Computed values

With HSE, we obtain for the (10-10) surface of MgHfAs2 in R-3m (6.6 Å film) a work function φ of 4.94 eV. With HSE12, we obtain for Sc4Zn3Al (11-20) in R-3m (slab thickness = 9.4 Å) a work function φ of 3.90 eV. With GGA-PBEsol, we obtain for a (100) film of TiRhSi (about 12 Å thick, with Hf for the outermost Ti) a work function φ of 3.28 eV. With GGA-PBEsol, we obtain for rock-salt plutonium monoantimonide (001) (slab thickness = 15.4 Å) a work function φ of 4.09 eV. With HSE, we obtain for the (110) surface of CrTiZrN3 in I4mm (6.5 Å film) (remark: doubtful: the k-mesh, or the interpolation on it, may be too coarse) a work function φ of 2.73 eV. Calculations on beta-antimony tetroxide (001) (slab thickness = 3.9 Å) with DFT-LDA (remark: doubtful) yield a work function φ of 6.13 eV. Calculations on rock-salt chromium nitride (001) in Fm-3m (slab thickness = 4.1 Å) with GGA-PBEsol (remark: not the ground state) yield a work function φ of 3.97 eV. Calculations on Co2NiCu3 (11-20) in P3m1 (slab thickness = 4.9 Å) with HSE yield a work function φ of 4.33 eV.